First-principles data

crystal & space group & system & functional & volume [A^3/atom] \\
\hline
Zr3TaSn2 & P-3m1 & - & DFT (r2SCAN) & 21.3 \\
In3Ga5C6 & Pm & - & DFT (PBEsol) & 14.3 \\
LaY2Co2B2O3 & I4/mmm & +1% biaxial strain in the (001) plane & PET-OMat-S (machine-learned potential) & 12.7 \\
orthorhombic Rb$_2$SiSb$_2$ & Ibam & - & hybrid DFT (HSE06) & 39.6 \\